DFT results

Y2Au3Zn (Fmmm)
functional: DFT-r2SCAN
wavelength (dip in reflectance): 400 nm
reflectance (dip in reflectance): 30 %

Sr3Pd2Si4 (C2/m)
functional: DFT-r2SCAN
wavelength (dip in reflectance): 430 nm
reflectance (dip in reflectance): 34 %

TlTi5Se8 (C2/m)
functional: DFT-r2SCAN
wavelength (dip in reflectance): 530 nm
reflectance (dip in reflectance): 29 %

Y3RhPt2In3 (P-62m)
functional: DFT-r2SCAN
wavelength (dip in reflectance): 550 nm
reflectance (dip in reflectance): 42 %

VFe6Rh (P4/mmm)
functional: DFT-r2SCAN
wavelength (dip in reflectance): 420 nm
reflectance (dip in reflectance): 55 %

Ba2CuAuN (P4/mmm)
functional: r2SCAN+rVV10
wavelength (dip in reflectance): 450 nm
reflectance (dip in reflectance): 18 %

LaPdAuSn (P6_3mc)
functional: DFT-r2SCAN
wavelength (dip in reflectance): 490 nm
reflectance (dip in reflectance): 36 %

W2B3 (Imm2)
functional: DFT-r2SCAN
wavelength (dip in reflectance): 450 nm
reflectance (dip in reflectance): 42 %

SrPdBi (P-6m2)
functional: r2SCAN+rVV10
wavelength (dip in reflectance): 730 nm
reflectance (dip in reflectance): 10 %

La6PSe5 (C2/m)
functional: r2SCAN+rVV10
wavelength (dip in reflectance): 590 nm
reflectance (dip in reflectance): 11 %

TaRh2Pt3 (Fddd)
functional: DFT-r2SCAN
wavelength (dip in reflectance): 460 nm
reflectance (dip in reflectance): 57 %

TaCo3Ga2 (P-3m1)
functional: DFT-r2SCAN
wavelength (dip in reflectance): 460 nm
reflectance (dip in reflectance): 48 %